DFT results

With rev-vdW-DF2, we obtain for Rh(C2H4)2(acac) adsorbed on the (111) facet of rhodium precovered with 5.1 C2H5 per square nanometre (1.57 nm² cell, acac: acetylacetonate) a Rh-C bond length within the adsorbate of 2.12 Å, a longest C-C bond length within the adsorbate of 1.51 Å, a Rh-O bond length within the adsorbate of 2.05 Å and a C-O bond length within the adsorbate of 1.28 Å.